Formula & System & Functional & Remark & Initial-state Ga 1s core-level binding energy shift relative to the Ga average in the defect-free film [eV] & Initial-state Ga 1s core-level shift (CLS) from the same atom's binding energy in the pristine structure [eV] \\
\hline
amorphous InGaZnO4 of low density (4.75 g/cm³) & Ga atom (neighbours O at 1.82, 1.83 and 1.89 Å; H at 1.59 Å; nearest metal In at 3.19 Å; 1.59 Å from the defect) at an O vacancy holding one H (charge +1; as H on metal; the missing O was bonded to 2 In and 1 Ga; nearest metals Ga at 1.8 Å, In at 2.3 Å, In at 2.4 Å, Ga at 3.3 Å and Zn at 3.4 Å) & r²SCAN & not checked against measurements; a learned potential made the glass; without the cell's charged background, about 0.2 eV higher per unit of positive charge; with the core hole its sign may differ & 0.30 & 0.37 \\